First-principles data

Compound & Space group & Case & Theory & Remark & Result \\
\hline
hydroxylated monoclinic HfO2(001), with 7.6 bridging OH per nm² & - & band of the O-H stretch of OH bonded to two Hf (4 modes per cell), 1.1 nm² cell & rev-vdW-DF2 & such values missed their lab check in r2SCAN+rVV10 & intensity-weighted band center in the harmonic approximation 3699 1/cm \\
reaction HCHO* → CH$_{2}$* + O* on Mo(110) with 1.1 toluene per nm² preadsorbed & - & surface cell area 1.75 nm² & harmonic transition-state theory on r2SCAN+rVV10//rev-vdW-DF2 & the same calculation in rev-vdW-DF2 missed its lab check on clean surfaces' barriers & base-10 logarithm of the forward reaction rate constant in s⁻¹ at 200 °C 8.7; base-10 logarithm of the forward reaction rate constant in s⁻¹ at 300 °C 9.5; base-10 logarithm of the forward reaction rate constant in s⁻¹ at 400 °C 10.1; log10 k$_{b}$ (s⁻¹ per site, unit coverages) at 300 °C -6.1 \\
amorphous In-Zn oxide (In:Zn = 1:1) & - & In atom (bonded to 6 O at 2.11 to 2.31 Å) (the higher in coupling of 2 such), defect-free, quenched sample 5 & HSE06 on r2SCAN geometries & such values missed their lab check, which had only other elements; a learned potential made the glass & ¹¹⁵In NQCC (C_Q) 206 MHz \\
zinc-blende CdTe & F$\bar{4}$3m & $\mathrm{Vac_{Cd}}$–$\mathrm{H_{i}}$ complex, charge +1, Cs symmetry, local vibrational mode: the 2nd highest of 3 found about its light atoms, a bend or wag of H across its bond to Te & PBEsol at r2SCAN's lattice & - & harmonic vibrational frequency (64-site supercell, single k-point) 393 1/cm \\
HfSiO$_{4}$ & I4$_{1}$/amd & $\mathrm{Sn_{Hf}}$, charge +1, spin 1/2, about C1 symmetry, nucleus: Sn with 7 O at 2.04 to 2.22 Å, part of the defect, 2.81 Å from the atom with the most spin & PBEsol on HSE06 geometries & - & local spin population from Voronoi analysis 0.000 electrons \\
adsorbed PF on Al/Ru-terminated RuAl(110) & - & - & rev-vdW-DF2 & - & q$_{Bader}$(ads) -0.32 e; adsorption-induced work function change at a coverage of one adsorbate per 1.01 nm² 0.28 eV; highest adsorbate normal-mode frequency (harmonic approximation) 706 1/cm \\
zinc-blende ZnSe & F$\bar{4}$3m & $\mathrm{Sn_{Zn}}$, charge +2, atom: Zn with 4 Se at 2.42 to 2.55 Å, 4.1 Å from the defect & HSE06 ΔSCF on r2SCAN geometries & such values missed their lab check, which had only other elements & Zn 2p XPS chemical shift relative to the defect-free host 0.76 eV \\
the aqueous cleavage of the Si-Si bond of Si(OH)2-Si on an edge of a ten-atom cage cut from silicon and capped with H, as on a (100) face (a cluster model of silicon) by water (helped by H3PO4) & - & 3 further explicit waters, etchant at 1 mol/L, an alternative to the lowest path found, associative path & ωB97M-V/C-PCM//B3LYP-D4 & this method missed its lab check & largest free energy barrier at 25 °C measured from the reactants or any preceding minimum 116.7 kJ/mol \\
reaction Rh(C2H4)2(Cp)* → Rh(cyclo[CCHCHCHCH])(C2H4)2* + H* on Rh(211) precovered with 11.2 H per nm² & - & surface cell area 1.78 nm² & RPBE//rev-vdW-DF2 & an adsorbate's ring lies on the surface, and has nearly left its metal; an adsorbed state may be short-lived; the reactant is unbound in this method, so this means little & reaction barrier measured from the adsorbed reactant 0.85 eV \\
4H-SiC & - & $\mathrm{Ga_{Si}}$–$\mathrm{Sc_{Si}}$ complex, 4H polytype, charge -1, spin 1/2, on the hexagonal site of Si and the quasi-cubic site of Si, about Cs symmetry, nucleus: C with 2 Si at 1.82 to 1.83 Å, 1 Ga at 2.00 Å and 1 Sc at 2.12 Å, with the most spin & HSE06 & - & isotropic HFCC for ¹³C 54.5 MHz; dipolar ¹³C hyperfine coupling constant T (A∥ = a$_{iso}$ + 2T) 53.8 MHz; local spin population from Voronoi analysis 0.564 electrons; integrated s spin density inside the atomic PAW sphere 0.018 electrons; l = 1 component of the spin population in the atom's PAW sphere 0.304 electrons \\
HfZrO4 & Pc & La on Zr's site, net spin 3 μB at charge +2 and 2 μB at charge +1 & DD-r2SCAN & the same atoms are lower as another defect; the spin is unsure; such values missed their lab check & classical (Franck-Condon) emission energy for radiative electron capture at charge +2 4.06 eV \\
cubic BAs & - & $\mathrm{Cl_{As}}$, N$_{defect}$ = 1e20 cm^-3, charge state +2, free-carrier scattering omitted & HSE06 (partly with r2SCAN force constants) + T-matrix and Boltzmann transport & the same calculation in r2SCAN missed its lab check on dopants that give free carriers; from a small supercell, whose images affect the defect strongly; rough, as an atom is too loosely held to be harmonic & κ$_{ph}$ at 300 K for a 20 nm phonon-boundary scattering length 17.9 W/mK; κ$_{ph}$ at 300 K for a 100 nm phonon-boundary scattering length 40.6 W/mK; κ$_{ph}$ at 300 K for a 1000 nm phonon-boundary scattering length 61.2 W/mK \\
aqueous cleavage of the Si-Si bond of SiH(OH)-Si on an edge of a ten-atom cage cut from silicon and capped with H, as on a (100) face (a cluster model of silicon) by acid hydrolysis with H3O⁺ & - & 3 more waters included explicitly, 1 mol dm⁻³ etchant, proceeds directly with no adduct & LC-ωPBE-D3(BJ)/SMD//B3LYP-D4 & this method missed its lab check; probably too high, as the hydronium must stay beside the bond & largest free energy barrier at 25 °C measured from the reactants or any preceding minimum 152.0 kJ/mol; log10(k$_{Eyring}$/s⁻¹) per bond at 25 °C with 1 mol/L etchant -13.8 \\
Zr/V(110), single adatom at a close-packed step & - & - & PBEsol & - & distance to the closest V atom at the foot of the step 2.50 angstrom; Bader atomic charge at the step foot 0.41 e; unsigned Hirshfeld atomic spin moment at the foot of the step 0.00 Bohr magnetons \\
monoclinic ZrO$_{2}$ & - & $\mathrm{Si_{Zr}}$–$\mathrm{Ti_{Zr}}$ complex, charge +1, spin 1/2, about C1 symmetry, nucleus: O with 1 Si at 1.67 Å and 2 Zr at 2.46 to 2.64 Å, 2.14 Å from the atom with the most spin & PBEsol on HSE06 geometries & a lower, rearranged state exists & isotropic part of the ¹⁷O hyperfine tensor -52.1 MHz; ¹⁷O anisotropic HFCC A$_{aniso}$ (A∥ = A$_{iso}$ + 2A_aniso) -62.0 MHz; ¹⁷O quadrupolar coupling constant C$_{Q}$ 6.21 MHz; local spin population from Voronoi analysis 0.393 electrons \\
reaction Ru(C6H6)(chd)* → Ru(cyclo[CH2CHCHCHCHCH])(C6H6)* + H* on Ru(10-15) precovered with 1.2 chd per nm² & - & 1.69 nm² cell, chd: 1,3-cyclohexadiene & rev-vdW-DF2 & this method missed its lab check on clean surfaces' barriers; DFT didn't follow the whole path & transition-state energy relative to the gas-phase reactant -2.91 eV \\
HfO$_{2}$:Gd (6.25 cat%) in the monoclinic P21/c phase with compensating V_O on 1.56% of sites & - & lattice-matched to the polar phase's (001) plane under 0% biaxial strain, own minimum-energy orientation, cation disorder from a single Hf$_{30}$Gd$_{2}$O$_{63}$ SQS & HSE06 on r2SCAN+rVV10 geometries & not checked against measurements & energy referenced to the polar Pca21 film -42.4 meV per formula unit \\
BaTiO$_{3}$ (perovskite, 8 f.u.) with Al-for-Ti substitution (×1) and interstitial H (×1) & - & stress-free P1 cell, most stable ordering found, pseudocubic frame with a ≤ b ≤ c & r2SCAN+rVV10 & not checked against measurements; the cell is polar, so this may be a frozen ferroelectric's response; includes local shifts around the defects & P$_{ion}$ (formal charges) 20.3 μC/cm2 \\
B-Nb2O5 & C2/c & interstitial Ni, with the pure elements as reservoirs & HSE06 & a lower state may be missing; a hybrid suits this metal reservoir poorly; not checked against measurements & defect formation enthalpy with the Fermi energy at midgap -2.48 eV; favoured charge state with the Fermi energy at the middle of the band gap 2 e; ΔE$_{f}$(q = +4) with the Fermi energy at the VBM -8.42 eV; ΔE$_{f}$(q = +3) with the Fermi energy at the VBM -7.61 eV; ΔE$_{f}$(q = +2) with the Fermi energy at the VBM -6.56 eV; ΔE$_{f}$(q = +1) with the Fermi energy at the VBM -2.69 eV \\
the first transition state in the aqueous cleavage of the Si-O bond of SiH(GeH3)2-OH (a cluster model of SiGe) by water & - & 3 further explicit waters, in pure water, associative path; at this point: Si-O forms and 2 H transfers & ωB97M-V/SMD//B3LYP-D4 & - & Si-O WBO (bond to leaving group) 0.66; IAO partial charge of the central Si 1.03 e; IAO-derived partial atomic charge on the O being displaced -0.87 e; Wiberg index of the developing Si···O bond 0.52 \\
Si-site Ti near the boundary between SiO$_{2}$ and polar-face 4H-SiC & - & 4H-SiC(000$\bar{1}$)/SiO$_{2}$, C face, interface 2, 1.3 Å inside the SiC, site coordination 4 C & HSE06 & one site in one model; one charge is only metastable; includes a wider rearrangement of the stack; includes rebonding & E$_{vert}$(+2 → +1) − E$_{V}$ in 4H-SiC 0.56 eV; energy gained by relaxing the defect in charge state +1 from the geometry of charge state +2 1.64 eV; ΔQ = (Σ m$_{i}$ ΔR_i²)^½ between charge states +2 and +1 9.0 amu^½ Å \\
Mo$_{3}$Si & Pm$\bar{3}$n & Ni interstitial migration & r²SCAN & - & net Bader charge of the Ni atom in the transition state -1.12 e; magnetic moment of Ni at the transition state 0 Bohr magnetons; relaxation volume ΔV$_{rel}$ at the transition state 17.7 Å3; d$_{min}$(Ni-Si) at the TS 1.96 angstrom; d$_{min}$(Ni-Mo) at the TS 2.16 angstrom \\
reactant complex of the gas-phase abstraction Cu(dmap)2 + CH3 → Cu(CH3N(CH3)CH2C(CH3)O)(dmap) + CH4 & - & singlet; dmap: 1-dimethylamino-2-propoxide & ωB97M-V//ωB97X-D3(BJ) & not checked against measurements & enthalpy at 298 K with respect to the infinitely separated reactants -42.5 kJ/mol \\
c-Si & - & $\mathrm{Bi_{Si}}$–$\mathrm{F_{i}}$ complex, most stable configuration of each charge state & HSE06 & the pair may not be bound & shift of the defect formation energy on -1.5% hydrostatic volume change, q = +2, Fermi level pinned at the valence band maximum 272 meV; shift of the defect formation energy on +1.5% hydrostatic volume change, q = +2, Fermi level pinned at the valence band maximum -263 meV; E$_{f}$(ε) − E$_{f}$(0) for charge state q = +2 with E$_{F}$ at the VBM, biaxial strain ε = +2% in the (001) plane, most favorable orientation -119 meV; formation enthalpy change of the defect in charge state +2 with uniaxial loading along [110] to -1% strain, preferred orientation, Fermi energy at the valence-band edge 208 meV; formation enthalpy change of the defect in charge state +2 with uniaxial loading along [110] to +1% strain, preferred orientation, Fermi energy at the valence-band edge -72 meV \\